Simulation summary

amorphous In-Ga-O with In:Ga = 2:1, O atom (bonded to 4 In; 2.24 Å from the defect) at interstitial H (charge +1; as a hydroxyl; nearest metals In at 2.5 Å, In at 2.5 Å, In at 2.6 Å, In at 2.9 Å and Ga at 3.0 Å) by DFT-r2SCAN (remark: such values missed their lab check; a learned potential made the glass) => ¹⁷O C_Q -2.70 MHz, EFG asymmetry parameter η 0.89
amorphous multicomponent oxide with In, Ga and Zn cations in a mole ratio of 2:1:3, O atom (bonded to 1 In, 1 Ga and 2 Zn; 2.70 Å from the defect) at an O vacancy holding one H (charge +1; as H on metal; the missing O was bonded to 3 In and 1 Zn; nearest metals In at 2.0 Å, Zn at 2.3 Å, In at 2.4 Å, In at 2.5 Å and Zn at 2.8 Å) by HSE06 on r²SCAN geometries (remark: such values missed their lab check; a learned potential made the glass) => ¹⁷O C_Q 2.01 MHz
amorphous multicomponent oxide with In, Ga and Zn cations in a mole ratio of 10:1:1, O atom (bonded to 2 In and 1 Ga at 1.85 to 2.11 Å), quenched structure 7, no defects by DFT-r2SCAN (remark: such values missed their lab check; a learned potential made the glass) => ¹⁷O C_Q 4.71 MHz, EFG asymmetry parameter η 0.14
amorphous In-Ga oxide (In:Ga = 1:2), O atom (bonded to 1 In and 2 Ga at 1.87 to 2.22 Å), defect-free, quenched sample 3 by HSE06 on r²SCAN geometries (remark: such values missed their lab check; a learned potential made the glass) => ¹⁷O C_Q 4.33 MHz
amorphous multicomponent oxide with In, Ga and Zn cations in a mole ratio of 1:4:1, O atom (bonded to 1 In, 1 Ga and 2 Zn; 3.32 Å from the defect) at an O vacancy holding one H (charge -1; as H on metal; the missing O was bonded to 2 Ga; nearest metals Ga at 1.9 Å, Ga at 2.3 Å, Zn at 2.6 Å, Ga at 2.9 Å and Zn at 3.0 Å) by DFT-r2SCAN (remark: such values missed their lab check; a learned potential made the glass; metals trap two of the electrons, and in HSE06 such forms are almost never as stable as charge +1; the sign means little, as η is near 1) => ¹⁷O C_Q -2.23 MHz, EFG asymmetry parameter η 0.99
amorphous In-Zn-O with In:Zn = 5:1, O atom (bonded to 4 In at 2.15 to 2.20 Å), quenched structure 7, no defects by DFT-r2SCAN (remark: such values missed their lab check; a learned potential made the glass; the sign means little, as η is near 1) => ¹⁷O C_Q 1.98 MHz, EFG asymmetry parameter η 0.94
amorphous In-Zn-O with In:Zn = 1:1, O atom (bonded to 2 In and 2 Zn; 3.95 Å from the defect) at an O vacancy (charge +2; the missing O was bonded to 3 In and 1 Zn; nearest metals In at 2.0 Å, Zn at 2.2 Å, In at 2.4 Å, In at 2.5 Å and In at 3.5 Å) by DFT-r2SCAN (remark: such values missed their lab check; a learned potential made the glass) => ¹⁷O C_Q 3.40 MHz, EFG asymmetry parameter η 0.74
amorphous multicomponent oxide with In, Ga and Zn cations in a mole ratio of 3:1:2, O atom (neighbours Ga at 1.94 Å (which has 4 O), In at 2.22 Å (5 O), In at 2.22 Å (5 O), In at 2.30 Å (6 O); 1.67 Å from the defect) at an O vacancy (charge +2; the missing O was bonded to 2 In, 1 Ga and 1 Zn; nearest metals In at 2.0 Å, Ga at 2.1 Å, In at 2.6 Å, Zn at 2.8 Å and Zn at 3.2 Å) by HSE06 on r²SCAN geometries (remark: such values missed their lab check; a learned potential made the glass; includes a lasting rearrangement of the glass; the sign means little, as η is near 1) => ¹⁷O C_Q 2.20 MHz, EFG asymmetry parameter η 0.91
amorphous multicomponent oxide with In, Ga and Zn cations in a mole ratio of 1:3:6, O atom (bonded to 1 Ga and 2 Zn; 3.01 Å from the defect) (the higher in coupling of 2 such) at an O vacancy holding one H (charge -1; as H on metal; the missing O was bonded to 1 Ga and 2 Zn; nearest metals Ga at 1.8 Å, Zn at 1.9 Å, Zn at 2.5 Å, Ga at 2.9 Å and Zn at 3.4 Å) by DFT-r2SCAN (remark: such values missed their lab check; a learned potential made the glass; it may ionize in a larger cell; metals trap two of the electrons, and in HSE06 such forms are almost never as stable as charge +1) => ¹⁷O C_Q 4.85 MHz, EFG asymmetry parameter η 0.23
amorphous Ga-Zn-O with Ga:Zn = 5:1, O atom (bonded to 3 Ga; 3.56 Å from the defect) at an O vacancy (charge 0; the missing O was bonded to 3 Ga; nearest metals Ga at 1.5 Å, Ga at 1.6 Å, Ga at 2.1 Å, Ga at 3.6 Å and Ga at 3.7 Å) by HSE06 on r²SCAN geometries (remark: such values missed their lab check; a learned potential made the glass) => ¹⁷O C_Q 4.38 MHz
amorphous Ga-Zn-O with Ga:Zn = 1:1, O atom (bonded to 1 Ga and 2 Zn at 1.82 to 1.94 Å), quenched structure 3, no defects by HSE06 on r²SCAN geometries (remark: such values missed their lab check; a learned potential made the glass) => ¹⁷O C_Q 4.58 MHz
amorphous multicomponent oxide with In, Ga and Zn cations in a mole ratio of 3:1:1, O atom (bonded to 1 In and 3 Zn; 2.62 Å from the defect) at interstitial H (charge -1; as H on metal; nearest metals Zn at 1.6 Å, In at 1.9 Å, In at 2.3 Å, Zn at 3.0 Å and Zn at 3.5 Å) by LAK on r²SCAN geometries (remark: such values missed their lab check; a learned potential made the glass; usually not the lowest form at this charge) => ¹⁷O C_Q -0.63 MHz
amorphous In-Ga-O with In:Ga = 1:1, O atom (bonded to 2 In and 1 Ga at 2.00 to 2.13 Å), quenched structure 7, no defects by DFT-r2SCAN (remark: such values missed their lab check; a learned potential made the glass) => ¹⁷O C_Q 3.69 MHz, EFG asymmetry parameter η 0.50
amorphous multicomponent oxide with In, Ga and Zn cations in a mole ratio of 5:1:6, O atom (bonded to 2 In and 2 Zn; 3.80 Å from the defect) at interstitial H (charge -1; as H on metal; nearest metals Zn at 1.6 Å, In at 2.0 Å, Zn at 2.4 Å, Zn at 2.6 Å and Zn at 3.2 Å) by HSE06 on r²SCAN geometries (remark: such values missed their lab check; a learned potential made the glass; usually not the lowest form at this charge; includes a lasting rearrangement of the glass) => ¹⁷O C_Q 2.72 MHz
amorphous multicomponent oxide with In, Ga and Zn cations in a mole ratio of 4:1:1, O atom (bonded to 2 In, 1 Ga and 1 Zn at 1.84 to 2.30 Å), quenched structure 6, no defects by HSE06 on r²SCAN geometries (remark: such values missed their lab check; a learned potential made the glass) => ¹⁷O C_Q -2.95 MHz
amorphous multicomponent oxide with In, Ga and Zn cations in a mole ratio of 5:1:3, O atom (bonded to 2 In and 1 Zn; 3.04 Å from the defect) at interstitial H (charge -1; as a hydroxyl; nearest metals Zn at 2.4 Å, Zn at 2.5 Å, In at 2.7 Å, In at 3.0 Å and Zn at 3.1 Å) by LAK on r²SCAN geometries (remark: such values missed their lab check; a learned potential made the glass; it may ionize in a larger cell; metals trap two of the electrons, and in HSE06 such forms are almost never as stable as charge +1) => ¹⁷O C_Q 3.80 MHz
amorphous multicomponent oxide with In, Ga and Zn cations in a mole ratio of 1:1:2, O atom (bonded to 1 In, 1 Ga and 1 Zn at 1.85 to 2.26 Å), quenched structure 7, no defects by HSE06 on r²SCAN geometries (remark: such values missed their lab check; a learned potential made the glass) => ¹⁷O C_Q 4.69 MHz
amorphous In-Zn oxide (In:Zn = 1:2), O atom (bonded to 1 In and 3 Zn; 3.32 Å from the defect) at interstitial H (charge +1; as a hydroxyl; nearest metals Zn at 2.3 Å, In at 2.5 Å, In at 2.6 Å, In at 2.8 Å and In at 2.9 Å) by HSE06 on r²SCAN geometries (remark: such values missed their lab check; a learned potential made the glass) => ¹⁷O C_Q -2.22 MHz
amorphous In-Zn oxide (In:Zn = 2:1), O atom (bonded to 4 In and 1 Zn at 2.08 to 2.43 Å), defect-free, quenched sample 4 by DFT-r2SCAN (remark: such values missed their lab check; a learned potential made the glass; the sign means little, as η is near 1) => ¹⁷O C_Q 1.82 MHz, EFG asymmetry parameter η 0.94
Ga$_2$O$_3$ with an amorphous structure, O atom (bonded to 3 Ga; 4.00 Å from the defect) (the lower in coupling of 2 such) at interstitial H (charge -1; as a hydroxyl; nearest metals Ga at 2.4 Å, Ga at 2.6 Å, Ga at 3.0 Å, Ga at 3.4 Å and Ga at 3.4 Å) by HSE06 on r²SCAN geometries (remark: such values missed their lab check; a learned potential made the glass; metals trap two of the electrons; includes a lasting rearrangement of the glass) => ¹⁷O C_Q 6.15 MHz
amorphous Ga-Zn-O with Ga:Zn = 2:1, O atom (bonded to 2 Ga and 1 Zn; 3.97 Å from the defect) at an O vacancy holding one H (charge -1; as H on metal; the missing O was bonded to 2 Ga and 1 Zn; nearest metals Ga at 1.7 Å, Zn at 2.0 Å, Ga at 2.5 Å, Zn at 3.0 Å and Ga at 3.1 Å) by LAK on r²SCAN geometries (remark: such values missed their lab check; a learned potential made the glass; metals trap two of the electrons) => ¹⁷O C_Q 5.87 MHz
amorphous multicomponent oxide with In, Ga and Zn cations in a mole ratio of 2:3:1, O atom (bonded to 1 In and 2 Ga at 1.83 to 2.12 Å), quenched structure 3, no defects by HSE06 on r²SCAN geometries (remark: such values missed their lab check; a learned potential made the glass) => ¹⁷O C_Q 6.01 MHz
amorphous Ga-Zn oxide (Ga:Zn = 1:2), O atom (bonded to 1 Ga and 3 Zn at 1.87 to 2.06 Å) (the lower in coupling of 2 such), defect-free, quenched sample 6 by DFT-r2SCAN (remark: such values missed their lab check; a learned potential made the glass) => ¹⁷O C_Q -3.68 MHz, EFG asymmetry parameter η 0.37
amorphous In-Ga-O with In:Ga = 1:5, O atom (bonded to 1 In and 2 Ga; 3.82 Å from the defect) at interstitial H (charge +1; as a hydroxyl; nearest metals Ga at 2.4 Å, Ga at 2.5 Å, Ga at 2.9 Å, In at 3.0 Å and Ga at 3.1 Å) by LAK on r²SCAN geometries (remark: such values missed their lab check; a learned potential made the glass; includes a lasting rearrangement of the glass) => ¹⁷O C_Q 4.78 MHz
amorphous multicomponent oxide with In, Ga and Zn cations in a mole ratio of 1:1:4, O atom (bonded to 1 In and 3 Zn; 3.27 Å from the defect) at interstitial H (charge +1; as a hydroxyl; nearest metals Zn at 2.4 Å, Zn at 2.4 Å, Zn at 2.4 Å, Zn at 2.6 Å and In at 2.7 Å) by LAK on r²SCAN geometries (remark: such values missed their lab check; a learned potential made the glass; includes a lasting rearrangement of the glass) => ¹⁷O C_Q 3.15 MHz
amorphous multicomponent oxide with In, Ga and Zn cations in a mole ratio of 3:2:1, O atom (bonded to 3 In and 1 Ga; 3.70 Å from the defect) at interstitial H (charge +1; as a hydroxyl; nearest metals Ga at 2.5 Å, In at 2.6 Å, Ga at 2.6 Å, In at 2.7 Å and In at 2.8 Å) by LAK on r²SCAN geometries (remark: such values missed their lab check; a learned potential made the glass) => ¹⁷O C_Q -1.47 MHz
amorphous In-Zn oxide (In:Zn = 1:3), O atom (bonded to 1 In and 3 Zn; 3.42 Å from the defect) at interstitial H (charge -1; as a hydroxyl; nearest metals In at 2.5 Å, Zn at 2.5 Å, Zn at 2.6 Å, Zn at 2.6 Å and Zn at 2.7 Å) by DFT-r2SCAN (remark: such values missed their lab check; a learned potential made the glass; it may ionize in a larger cell; metals trap two of the electrons, and in HSE06 such forms are almost never as stable as charge +1; includes a lasting rearrangement of the glass; the sign means little, as η is near 1) => ¹⁷O C_Q -2.65 MHz, EFG asymmetry parameter η 0.98